DFT results

With HSE, we obtain for the (1 1 0) facet of Ti4CuZn (P4/mmm, #123) (6.2 Å thick) a calculated band gap of 0.0 eV.
Calculations on the (1 1 1) facet of Cs2UBr6 (cesium hexabromouranate(IV)) (Fm-3m, #225) (19.1 Å thick) with HSE yield a calculated band gap of 3.1 eV.
Calculations on a (110) slab of Cs2RbScF6 (thickness: approx. 13 Å, indexing: ordered cell, substitution: H for outermost F) with HSE yield a calculated band gap of 4.0 eV.
Calculations on the (1 0 0) facet of Ga5NAs4 (Imm2, #44) (3.8 Å thick) with HISS yield a calculated band gap of 2.9 eV.